- K$_3$ClBr$_2$ (space group P$\bar{3}$m1): r²SCAN volume per atom 34.4 Å^3/atom